Computed values

| Compound | Case | Functional | Remark | Result |
|---|---|---|---|---|
| Al(Me-amd)Cl2/Ni2Al3(10-11) (Al-terminated) | Me-amd: N,N'-dimethylacetamidinate | rev-vdW-DF2 | - | ΔZPVE on adsorption 0.01 eV; total net Bader charge summed over the adsorbate atoms -2.84 e; Δφ on adsorption at 1.21 nm² per adsorbate 0.30 eV; highest harmonic wavenumber of the adsorbate 3042 cm^-1 |
| amorphous In-Ga-Zn oxide (In:Ga:Zn = 1:3:6) | O atom (bonded to 1 Ga and 2 Zn; 3.12 Å from the defect) at an O vacancy holding one H (charge +1; as H on metal; the missing O was bonded to 1 Ga and 3 Zn; nearest metals Zn at 1.7 Å, Zn at 2.1 Å, Ga at 2.7 Å, Zn at 2.7 Å and Ga at 3.5 Å) | r²SCAN | not checked against measurements; a learned potential made the glass; without the cell's charged background, about 0.2 eV higher per unit of positive charge; with the core hole its sign may differ | initial-state O 1s core-level binding energy shift relative to the O average in the defect-free film -0.23 eV; O 1s binding energy shift in the initial-state approximation, relative to the same atom without the defect -0.29 eV |
| amorphous mixed oxide of indium, gallium and zinc in the atomic proportions 4:1:1 | O atom (bonded to 2 In and 1 Ga; 2.90 Å from the defect) at an O vacancy holding one H (charge -1; as H on metal; the missing O was bonded to 3 In; nearest metals In at 1.4 Å, In at 2.2 Å, In at 2.6 Å, In at 3.6 Å and Ga at 3.8 Å) | r²SCAN | such values missed their lab check; a learned potential made the glass; metals trap two of the electrons, and in HSE06 such forms are almost never as stable as charge +1; includes a lasting rearrangement of the glass | ¹⁷O NMR quadrupolar coupling parameter C_Q 5.63 MHz; EFG asymmetry parameter η 0.14 |
| gas-phase dissociative ionization e⁻ + Sc(NH2)(OEt)2 → Sc(OEt)2⁺ + NH2 + 2 e⁻ | - | CCSD(T)//ωB97X-D3(BJ) | not checked against measurements | minimum energy thermochemically required for the reaction at 0 K 9.94 eV |
| reaction iPr-amd* → CH3CH(CH3)NCCH3* + CH3CH(CH3)N* on Co/Si-terminated CoSi2(110) | iPr-amd: N,N'-diisopropylacetamidinate | harmonic transition-state theory on r²SCAN+rVV10//rev-vdW-DF2 | the same calculation in rev-vdW-DF2 missed its lab check on barriers | lg(k_fwd/s⁻¹) at 200 °C 6.7; lg(k_fwd/s⁻¹) at 300 °C 7.7; lg(k_fwd/s⁻¹) at 400 °C 8.4; lg(k_rev/s⁻¹) at 300 °C, site-normalised, unit coverages -3.5 |
| missing N atom near the interface of an Al2SiO5 film on GaN(0001) | 4.1 Å deep in GaN from interface 1, the Ga-polar (0001) face of GaN in contact with Al2SiO5, 4-fold Ga coordinated | HSE06 | one site in one model | total spin magnetization in charge state 0 1 μB; d_min(Ga–Ga) across the vacancy, q = 0 2.93 angstrom; maximum on-site spin moment from Hirshfeld partitioning, on Ga, charge state 0 0.18 μB |
| amorphous mixed oxide of indium, gallium and zinc in the atomic proportions 3:1:1 | O atom (bonded to 4 In at 2.11 to 2.52 Å), defect-free quenched configuration #8 | HSE06 on r²SCAN geometries | such values missed their lab check; a learned potential made the glass | ¹⁷O NMR quadrupolar coupling parameter C_Q 3.36 MHz |
| gas-phase dissociative electron attachment e⁻ + CoH(cod) → Co(cod) + H⁻ | cod: 1,5-cyclooctadiene | B2GP-PLYP-D3(BJ)//ωB97X-D3(BJ) | not checked against measurements; a ground state's spin is unsure; spin-contaminated; an electronic state is unsure | minimum energy thermochemically required for the reaction at 0 K 1.95 eV |
| Y/Al co-doped BaTiO3 perovskite (3 Y replacing Ba and 3 Al replacing Ti per 8 f.u.) | single stress-free SQS cell, P1 | r²SCAN+rVV10 | not checked against measurements | ECN of Y 8.5; greatest distance of any Y atom from its ideal site 0.38 angstrom; average Ti bond length 1.952 angstrom; shortest Ti bond length 1.851 angstrom; ECN of Ti 5.7; greatest distance of any Ti atom from its ideal site 0.16 angstrom |
| wurtzite AlN | native N interstitial (N_i), q = -1, point group Cs | r²SCAN | - | length of the defect's N-N bond 1.506 angstrom; total magnetic moment (spin contribution) 0 μB |
| thermal ALD of Pt on Pt(111) from PtF6, then CH3CH(CH3)OH | doses: 10 Pa for 2 s then 100 Pa for 10 s, with 5 s purges | a mean-field microkinetic model on rev-vdW-DF2 (worse than guessing on published processes) | this model missed its lab check; etching, with solid C favoured; that may be false, as this functional puts deposition too far uphill | net growth per cycle (GPC) of Pt at 400 °C -2.5 atoms/nm² |
| Zn_Hf near the a-HfO2/a-InGa3Zn2O8 interface | distance to interface 2 = 2.5 Å, in a-HfO2, O coordination number 6 | HSE06 | one site in one model; includes a wider rearrangement of the stack; involves a charge at which the stack's own anions bond to each other; not converged with the cell's size; this method missed its lab check; includes rebonding | ΔQ between the relaxed geometries of charge states +2 and 0 26.3 amu^½ Å |